Formula	System	Method	Remark	Result
non-crystalline In–Ga–Zn oxide with [In]:[Ga]:[Zn] = 4:1:1	In atom (neighbours O at 2.11, 2.15, 2.16, 2.17 and 2.20 Å; nearest metal Ga at 3.22 Å; 6.38 Å from the defect) at an O vacancy holding one H (charge 0; as H on metal; the missing O was bonded to 2 In, 1 Ga and 1 Zn; nearest metals Zn at 2.0 Å, In at 2.3 Å, In at 2.3 Å, Ga at 2.3 Å and Ga at 3.3 Å)	r2SCAN meta-GGA	not checked against measurements; a learned potential made the glass; it may ionize in a larger cell; this method's Ga and In couplings were 30 to 70% too small in two measured radicals; the isotropic part lacks core polarization; this form is never the stable one in HSE06	¹¹⁵In isotropic hyperfine coupling constant 138 MHz; smallest-magnitude principal value of the ¹¹⁵In hyperfine tensor 136 MHz; second-strongest principal hyperfine coupling to the indium-115 nucleus 136 MHz; largest-magnitude principal value of the ¹¹⁵In hyperfine tensor 143 MHz
TiCpCl2 adsorbed on Si-terminated C54-TiSi2(111) precovered with 18.4 Si per nm²	1.36 nm² cell	RPBE//rev-vdW-DF2	the same calculation in rev-vdW-DF2 missed its lab check on clean surfaces; the surface itself rearranges; the layer rearranges into a lower form than its reference; an adsorbed state may be short-lived; the layer is metastable	formation energy relative to Ti(s), CH$_{4}$(g), HCl(g) and H$_{2}$(g) 2.31 eV; ΔE$_{ads}$ relative to the clean surface (positive = weaker adsorption) -1.03 eV
O-transfer step from adsorbed CH$_{2}$CCCHCHCHCO to the Rh(211) surface, CH$_{2}$CCCHCHCHCO* → CH$_{2}$CCCHCHCHC* + O*	-	r2SCAN+rVV10//rev-vdW-DF2	not checked against measurements; the slab's lower magnetic state isn't used	ΔE$_{rxn}$ (species adsorbed separately) -0.53 eV
gas-phase ion-pair formation e⁻ + RhCp(CO)(CNMe) → Rh(CO)(CNMe)⁺ + Cp⁻ + e⁻	CNMe: methyl isocyanide	r2SCAN-D4//ωB97X-D3(BJ)	not checked against measurements; a ground state's spin is unsure	thermodynamic energy threshold E$_{thr}$ at 0 K 8.82 eV
amorphous In-Zn mixed oxide with a molar In-to-Zn ratio of 1:3	In atom (bonded to 5 O; to 6 O without the defect; 2.68 Å from the defect) at interstitial H (charge +1; as a hydroxyl; nearest metals Zn at 2.4 Å, Zn at 2.5 Å, Zn at 2.6 Å, In at 2.7 Å and Zn at 2.8 Å)	r2SCAN meta-GGA	such values missed their lab check, which had only other elements; a learned potential made the glass; includes a lasting rearrangement of the glass	C_Q (e²qQ/h) of ¹¹⁵In -241 MHz; electric field gradient asymmetry parameter 0.60
isolated neutral P–Ge atom pair	lowest electronic state found, the interaction energy over the bare nuclei's repulsion	scalar-relativistic r2SCAN	not checked against measurements	interatomic screening function at 0.5 Å separation 0.0689; interatomic screening function at 0.6 Å separation 0.0466; interatomic screening function at 0.7 Å separation 0.0307; interatomic screening function at 0.8 Å separation 0.0209; interatomic screening function at 0.9 Å separation 0.0147; interatomic screening function at 1 Å separation 0.0105
a-SiO$_{2}$ surface at a coverage of 4.1 F nm⁻²	etch step (*O)2SiF2 + COF2(g) → (*O)SiF3 + *OCOF (COF2 breaking the Si-O back bond), at the Si that starts bonded to F at 1.56, F at 1.58, O at 1.60 and O at 1.61 Å, whose 1.61 Å bond breaks, 1.45 nm² cell	HSE06-D3(BJ)//r2SCAN+rVV10 with a CCSD(T) cluster correction	not checked against measurements; one patch of a glass that a learned potential made; one site of one small amorphous model; the surface is metastable, as it has a lower form	pre-reaction adsorption energy (negative = favorable) -0.30 eV; reaction energy from separated reactants to product -0.15 eV
reaction I2* → 2 I* on Si-terminated TaSi$_{2}$(10$\bar{1}$2)	-	RPBE//rev-vdW-DF2	the saddle is mainly another motion than the bond's breaking	activation energy from the adsorbed reactant 0.15 eV; E$_{a}$,app (from the gas-phase reactant) -0.14 eV